Calculated properties

r²SCAN+rVV10 gives fluorinated MgO(111) with 13.1 bridging F per nm² and 8.7 adsorbed HF per nm² (surface unit cell of 0.92 nm²) (remark: a rebuilt layer, which a real surface needn't reach; from a provisional projection) a mean H-O ICOHP for added H bonded to 1 O of -9.26 eV and a mean H-O bond order (ICOBI) for added H bonded to 1 O of 0.78. r²SCAN+rVV10 predicts that initially bare rutile SnO2(110), after adsorbing 4.7 HBr per nm² (1.29 nm² cell) (remark: from a provisional projection; sensitive to the slab's thickness) has a mean H-O ICOHP for added H bonded to 1 O of -8.84 eV and a mean H-O bond order (ICOBI) for added H bonded to 1 O of 0.72. r²SCAN+rVV10 gives initially bare amorphous InGaZnO4, after adsorbing 3.4 HF per nm² (1.16 nm² cell) (remark: a rebuilt layer, which a real surface needn't reach; from a provisional projection; one patch of a glass that a learned potential made) a mean H-O ICOHP for added H bonded to 1 O of -9.36 eV and a mean H-O bond order (ICOBI) for added H bonded to 1 O of 0.76. r²SCAN+rVV10 predicts that initially clean m-ZrO2(001) with 5.6 HF/nm² adsorbed (rearranged structure) (surface unit cell of 1.07 nm²) (remark: a rebuilt layer, which a real surface needn't reach; from a provisional projection) has a mean H-O ICOHP for added H bonded to 1 O of -9.19 eV and a mean H-O bond order (ICOBI) for added H bonded to 1 O of 0.75.